First-principles data

Formula, Symmetry, System, Method, Remark, Result
(101) face of α-cristobalite (SiO2) bearing 4.9 single silanols (≡Si–OH) per square nanometre, -, "reaction O-SiH(NMe2)2* + MeOH → O-SiH(NMe2)(OMe)* + HNMe2 (co-reactant's ligand exchange; following O-H* + SiH(NMe2)3 → O-SiH(NMe2)2* + HNMe2; the grafted Si is bonded to one O of the surface), computational cell spanning 1.63 nm^2", HSE06-D3(BJ)//r²SCAN+rVV10 with a CCSD(T) cluster correction, not checked against measurements, "ΔE_ads of the pre-reaction complex (negative when bound) -0.78 eV; reaction energy with reactants and products at infinite separation -0.43 eV; ΔE (separated reactants → adsorbed products, before desorption) -0.84 eV; ΔE_des (gaseous product) 0.41 eV"
Cr(CO)4⁺ + PF3⁻ channel in the electron-impact ion-pair dissociation of gas-phase Cr(CO)4(PF3), -, -, ωB97M-V//ωB97X-D3(BJ), not checked against measurements; far from the other functionals; a ground state's spin is unsure, thermodynamic threshold energy at 0 K 8.11 eV
"Ru(0001), with a quarter layer of O in hcp hollows (2×2)", -, "band of the bend of CH bonded to two C and Pt (mixed with the C-C stretch of CH bonded to two C and Pt; the highest in wavenumber of 7 such; one mode per cell) at the reacting site after the step Pt(MeCp)Me3 → Pt(MeCp)Me2* + Me*, slab model with a cell area of 1.0 nm²", DFT-PBEsol, not checked against measurements; the product may have lower forms, IR intensity per cell with the field normal to the surface 0.0 km/mol
NbB2, P6/mmm, "Ir migration by the vacancy mechanism, on Nb's site, paired with a vacancy of Nb", DFT-r2SCAN, -, Bader charge of Ir in the lowest-energy configuration -0.28 e; local magnetic moment on Ir in the most stable configuration 0 μ_B; ΔV_rel (ground state) -2.8 Å³; shortest Ir–B interatomic distance in the most stable configuration 2.12 Å
AlN, -, "Hf at the Al position neighboring interstitial H, charge -1, C1 symmetry, local vibrational mode: the 3rd highest of 3", DFT-r2SCAN, -, proportion of the vibrational mode's kinetic energy localised on the hydrogen of the defect 0.94; vibration angle of the defect's H atom with respect to the c-axis 10 °
Pt(CH2CHCH2)2 on Pt(111), -, -, detailed balance with unit sticking on optB88-vdW//rev-vdW-DF2, the same calculation in rev-vdW-DF2 missed its lab check on binding energies, common logarithm of the desorption rate coefficient k_des in s⁻¹ at 200 °C -15.8; common logarithm of the desorption rate coefficient k_des in s⁻¹ at 300 °C -9.8; common logarithm of the desorption rate coefficient k_des in s⁻¹ at 400 °C -5.6
amorphous indium zinc oxide with an atomic In:Zn ratio of 1:5, -, "Zn atom (bonded to 4 O; to 5 O without the defect; 2.34 Å from the defect) at an O vacancy holding one H (charge +1; as H on metal; the missing O was bonded to 2 In and 2 Zn; nearest metals Zn at 2.0 Å, In at 2.2 Å, Zn at 2.3 Å, In at 2.4 Å and In at 2.8 Å)", DFT-r2SCAN, such values missed their lab check; a learned potential made the glass, ⁶⁷Zn quadrupole coupling constant (C_Q) 15.9 MHz; EFG asymmetry parameter η 0.27
bare W(110), -, "C atom (bonded to H, 2 C and Ru, and to W of the surface) of intact adsorbed (benzene)(1,3-cyclohexadiene)ruthenium, coverage 0.88 per nm²", r²SCAN ΔSCF on r²SCAN+rVV10 geometries, "its lab check passed, but had no case like this; partly dissociated, with a bond stretched by over 18%", "C 1s binding energy (referenced to the Fermi level, calibrated to one measured line) 284.43 eV"
amorphous 3:2:1 indium-gallium-zinc oxide, -, "O atom (bonded to 2 In and 1 Ga at 1.80 to 2.19 Å), pristine, quenched model 8", r²SCAN with semicore states, such values missed their lab check; a learned potential made the glass, electric quadrupole coupling constant C_Q of the O-17 nucleus 4.79 MHz
cubic Cu, Fm-3m, "pair of substitutional manganese atoms on the Cu sublattice, 108-site supercell, pair separation 2.58 Å, ideal site separation 2.53 Å, 4 common host neighbors, antiparallel spins", PBEsol on rescaled r²SCAN geometries, the same calculation in r2SCAN missed its lab check on indium's pairs in Cu and Ag, pair binding energy (positive when binding is favorable) 0.093 eV
zinc-blende SiGe, F-43m, "interstitial Co, an ordered alloy, charge +1, spin 1, about Td symmetry, nucleus: Ge with 4 Si at 2.40 Å, 4.86 Å from the atom with the most spin, mean of 4 alike", PBEsol on HSE06 geometries, -, atomic spin population (Voronoi partitioning) 0.000 electrons
solid Zn2(C17H32N3)2(Et)2 (C17H32N3 has SMILES CCN(CC)C(=NC1CCCCC1)[N-]C1CCCCC1), -, "molecular crystal, space group P-1", r²SCAN-D4//rev-vdW-DF2, "the same calculation in rev-vdW-DF2 missed its lab check on differences between like compounds; melting and decomposition are ignored; this method overstates metal-organics' vapor pressures, on average over tenfold; a very soft mode may overstate the entropy and pressure", common logarithm of the equilibrium vapor pressure in Pa at 25 °C -5.6; common logarithm of the equilibrium vapor pressure in Pa at 125 °C 1.1; common logarithm of the equilibrium vapor pressure in Pa at 175 °C 3.3; common logarithm of the equilibrium vapor pressure in Pa at 225 °C 5.1; T_sub(P_vap = 1 Torr) 420 K
Al(CH3CH(CH2)CH3)3 adsorbed on Al-terminated θ-CuAl2(001) precovered with 1.6 hfac per nm², -, "1.83 nm² cell, hfac: hexafluoroacetylacetonate", rev-vdW-DF2, the surface itself rearranges; it may split as it lands, net adsorbate charge (Bader partitioning of the electron density) 0.02 e; adsorption-induced work function shift Δφ -0.26 eV; upper end of the adsorbate's harmonic vibrational spectrum 3023 cm^-1
amorphous gallium zinc oxide with an atomic Ga:Zn ratio of 5:1, -, "Ga atom (bonded to 4 O; 2.90 Å from the defect) at interstitial H (charge +1; as a hydroxyl; nearest metals Ga at 2.4 Å, Ga at 2.5 Å, Ga at 2.9 Å, Ga at 3.0 Å and Ga at 3.0 Å)", DFT-r2SCAN, "not checked against measurements; a learned potential made the glass; without the cell's charged background, about 0.2 eV higher per unit of positive charge; with the core hole its sign may differ", "ΔEB(Ga 1s, initial state) with respect to the pristine-film Ga average -0.37 eV; defect-induced initial-state shift in the Ga 1s binding energy of the same atom -0.10 eV"
"first intermediate (IM1) of the aqueous YF2(H2O)-OY(OH)2(H2O) + H3PO4 reaction (Y–O cleavage, Y2O3 cluster model)", -, "3 further explicit waters, etchant at 1 mol/L, a path on which the metal first binds the new group; at this point: with the bond whole and a new group other than water on the metal", B3LYP-D4/C-PCM, -, yttrium–oxygen separation along the bond to the leaving group 2.252 Å
amorphous In-Ga-Zn oxide (In:Ga:Zn = 1:2:1), -, "O atom (bonded to 1 In and 2 Ga; 2.88 Å from the defect) at an O vacancy holding two H (charge 0; as two H on metals; the missing O was bonded to 2 Ga and 1 Zn; nearest metals Ga at 1.7 Å, Zn at 2.6 Å, Ga at 2.6 Å, Ga at 3.1 Å and Ga at 3.1 Å)", LAK on r²SCAN geometries, such values missed their lab check; a learned potential made the glass; includes a lasting rearrangement of the glass, electric quadrupole coupling constant C_Q of the O-17 nucleus 4.72 MHz